Calculated properties

DFT (r2SCAN) predicts that ZnRh3La6 [P21/m, #11] has a La-5d N(E_F) per eV per La atom of 0.89, a La-4f N(E_F) per eV per La atom of 0.086, a Rh-4d N(E_F) per eV per Rh atom of 0.15 and a Zn-3d N(E_F) per eV per Zn atom of 0.009.

DFT (r2SCAN) predicts that Y2Rh3Al9 [C2/c] has an Y-4d N(E_F) per eV per Y atom of 0.64, a Rh-4d N(E_F) per eV per Rh atom of 0.28 and an Al-3p N(E_F) per eV per Al atom of 0.22.

DFT (r2SCAN) gives Th6CoTl2 [P-62m] a Th-6d N(E_F) per eV per Th atom of 0.84, a Th-5f N(E_F) per eV per Th atom of 0.34, a Co-3d N(E_F) per eV per Co atom of 0.54, a Tl-6s N(E_F) per eV per Tl atom of 0.035 and a Tl-6p N(E_F) per eV per Tl atom of 0.42.

DFT (r2SCAN) gives ZnAuPt4 [P4/mmm, #123] a Pt-5d N(E_F) per eV per Pt atom of 0.72, an Au-5d N(E_F) per eV per Au atom of 0.23 and a Zn-3d N(E_F) per eV per Zn atom of 0.014.